Computed values

At the HSE06 hybrid DFT level, CsHS in I4/m shows a calculated smallest direct band-gap energy Eg,dir of 4.56 eV.

According to r2SCAN meta-GGA, La(OH)2Br in P21/m has a hole self-trapping energy of 0.47 eV and a hole polaron level depth (ε_pol − E_VBM) of 1.70 eV.

At the DFT (PBE) level, the H₃C–Si(O)(O)–O–Si(O)–OH dimer on a +0.5% strained surface shows a ΔE(strain + steric) of 0.81 eV per dimer and an ionisation potential of 4.79 eV.

According to HSE06 hybrid DFT, hexagonal ScTaN₂ (scandium tantalum nitride) in P6₃/mmc has a calculated smallest direct band-gap energy Eg,dir of 0.33 eV.

At the VASP (PBE) level, Si in +1% strained Ge(001) in the presence of Bi (Δμ = −0.05 eV) shows a surface energy γ of 0.317 J/m², a potential at the clearing threshold of -0.582 eV, a mean surface stress of -0.00032 N/m, a distance to the nearest phase boundary of 0.53 eV and an energy change upon segregation ΔE_seg of 0.0871 eV.

According to HSE06 hybrid DFT, orthorhombic BeCN₂ in Pna2₁ has a calculated band gap Eg of 6.92 eV.

At the r2SCAN meta-GGA level, NdNiSn2 in Cmmm shows a cell volume per atom of 22.9 Å³/atom.

At the r2SCAN+rVV10 level, rhombohedral Ca₆WH₁₂ (calcium tungsten hydride) in R3̄ shows a cell volume per atom of 12.6 Å³/atom.

According to r2SCAN meta-GGA, cubic LiCaH₃ (lithium calcium hydride) in Pm3̄m has a donor level depth EC − ED (hydrogenic model) of 14.25 meV, an effective Bohr radius of a hydrogenic donor of 20.8 Å and a static permittivity εs in the screened Coulomb potential of a point charge of 24.3.

At the r2SCAN+U level, cubic Sr₂CoTaO₆ (strontium cobalt tantalum oxide) in Fm3̄m shows a cell volume per atom of 11.7 Å³/atom.

At the DFT code (PBE-D3) level, the SiHCl₃ system under study shows a lattice energy of the crystal (UL) of 43.9 kJ mol⁻¹ and a density of 1.80 g/cc.

According to DFT (PBE), trigonal LaThTc₄ intermetallic in P3̄m1 has a cell volume per atom of 19.6 Å³/atom.